formula  system  theory  remark  result
TaN(100) (cubic, clean, distorted)  surface Ta atom (bonded to 5 N, and to C of the adsorbate; 0.5 Å below the adsorbate-free surface's top heavy atom; one of 2 alike) beside intact adsorbed C2H4, adsorption density 0.65 nm⁻²  RPBE ΔSCF on r2SCAN+rVV10 geometries  its lab check passed, but had no case like this; the thin slab distorts; the surface is metastable, as it has a lower form; the slab is probably too thin, so it may be 0.4 eV off; its calibration, in a metal, may not carry over  Ta 4f7/2 BE (vs. EF, one-point calibration to experiment) 23.49 eV
bare (110)-oriented tantalum surface  surface Ta atom (bonded to 2 H and 10 Ta, and to P of the adsorbate; 0.2 Å above the adsorbate-free surface's top heavy atom) beside reacted PH3 (split into P (on Ta) and 3 × H (on Ta)), adsorption density 0.81 nm⁻²  RPBE ΔSCF on r2SCAN+rVV10 geometries  its lab check passed, but had no case like this; other products may be lower  Ta 4f7/2 BE (vs. EF, one-point calibration to experiment) 22.36 eV; ΔEB(Ta 4f7/2) relative to the substrate line 0.80 eV